First-principles data

We ran DFT-PBE on Si5GeSb8 in Pm and found that its N(E) within ~0.4 eV of EF is 0.329 states/eV per atom. We ran DFT-PBE on Be2Mn in #194 (+1.6% biaxial strain in the (0001) plane, other dimensions held) and found that its N(E) within ~0.4 eV of EF is 0.697 states/eV per atom, its strain energy is 6.065 meV/atom and its mean in-plane stress σ∥ (positive = tensile) is 7.224 GPa. When SnGeSe4 in P-3m1 (+3% shear strain between [0001] and [1-100]) is calculated with PBE+D3, the N(E) within ~0.4 eV of EF is 0.278 states/eV per atom, the strain energy is -0.774 meV/atom and the tangential stress is -0.113 GPa. We ran DFT-r2SCAN on Co3Ni2Si10 in #12 and found that its N(E) within ~0.4 eV of EF is 0.193 states/eV per atom.